Calculated properties

| Formula | Space group | System | Functional | Remark | Surface energy σ [J m⁻²] |
|---|---|---|---|---|---|
| Pd7LaAs2(100) | I4/mmm, no. 139 | 4.1 Å thick | GGA-PBEsol | - | 1.2 |
| CaSrSi(110) | F-43m, no. 216 | 10.4 Å thick | MS-PBEl | doubtful: it includes the strain energy of another functional's geometry | 0.6 |
| Sc2O(001) | I4_1/amd, no. 141 | 12.0 Å thick | HSE12s | doubtful: it includes the strain energy of another functional's geometry | 1.2 |
| FeMn(11-20) | P-6m2, no. 187 | 8.5 Å thick | PET-OMat-S (machine-learned potential) | - | 2.8 |
| Ta4NbMo5 | P4/mmm | (110) surface, 6.8 Å film | GGA-PBEsol | - | 3.1 |
| Sc2SbSe(001) | Pmmn, no. 59 | 13.8 Å thick | LDA | doubtful: it includes the strain energy of another functional's geometry | 1.1 |
| GaPt2Si(001) | P2_1/m, no. 11 | 6.2 Å thick | MS1 | doubtful: it includes the strain energy of another functional's geometry | 1.3 |
| Sn2Ir2Mg(0001) | P-3m1, no. 164 | 10.8 Å thick | HSE | doubtful: it includes the strain energy of another functional's geometry | 1.0 |
| NiCoZr2(010) | P2_1/m, no. 11 | 8.0 Å thick | LDA | doubtful: it includes the strain energy of another functional's geometry | 2.3 |
| VTaSi(001) | Pnma, no. 62 | 7.8 Å thick | HSE | doubtful: it includes the strain energy of another functional's geometry | 3.2 |
| Al3Sc2La(110) | P4/mmm, no. 123 | 12.2 Å thick | GGA-PBEsol | - | 1.2 |
| Cu2RhSc3(10-10) | P-3m1, no. 164 | 3.9 Å thick | r²SCAN | - | 1.6 |
| Sr3SiO | Pnma | (001) surface, 10.6 Å film | AM05 | doubtful: it includes the strain energy of another functional's geometry | 0.8 |
| Pt2Ni | I41/amd | (001) surface, 17.1 Å film | r2SCAN+rVV10 | - | 2.8 |
| Al2Pd8Hf(010) | Immm, no. 71 | 10.3 Å thick | MACE-MPA-0 (machine-learned potential) | - | 1.8 |
| Ta5Pt | Cmmm | (100) surface, 10.0 Å film | rMS-RPBEl | doubtful: it includes the strain energy of another functional's geometry | 2.9 |
| ordered Hf0.75Zr0.25C(110) | P4/mmm, no. 123 | 11.6 Å thick | r²SCAN | - | 1.8 |
| Ag8Ge | I4/mmm | (100) surface, 4.3 Å film | r²SCAN | - | 1.1 |
| Pt2Nb(110) | Immm, no. 71 | 11.4 Å thick | HISS | doubtful: it includes the strain energy of another functional's geometry | 2.2 |
| SrScAgSSe2 | Cmcm | (110) surface, 11.5 Å film | LDA | doubtful: it includes the strain energy of another functional's geometry | 0.8 |
| Pd2Pt4V(110) | C2/m, no. 12 | 7.0 Å thick | HSE | doubtful: it includes the strain energy of another functional's geometry | 1.7 |
| Sc2CuSe | Cmcm | (001) surface, 11.6 Å film | r²SCAN | - | 1.2 |
| Ga4Ba(100) | I4/mmm, no. 139 | 13.6 Å thick | HSE | doubtful: it includes the strain energy of another functional's geometry | 0.7 |
| V3C(010) | Pnma, no. 62 | 9.8 Å thick | HSE | doubtful: it includes the strain energy of another functional's geometry | 3.1 |